Simulation summary

r2SCAN predicts that an O atom (bonded to 1 In and 2 Ga; 3.33 Å from the defect) at interstitial H (charge -1; as a hydroxyl; nearest metals Zn at 2.4 Å, Ga at 2.5 Å, In at 2.6 Å, In at 2.7 Å and Zn at 3.0 Å) in a-InGaZnO4 (cooling rate 3 K/ps) (remark: not checked against measurements; a learned potential made the glass; it may ionize in a larger cell; metals trap two of the electrons, and in HSE06 such forms are almost never as stable as charge +1; includes a lasting rearrangement of the glass; without the cell's charged background, about 0.2 eV higher per unit of positive charge; with the core hole its sign may differ) has an initial-state O 1s binding-energy shift (relative to its element's mean in the defect-free film) of 0.09 eV and an initial-state O 1s binding-energy shift (relative to the same atom without the defect) of -0.03 eV.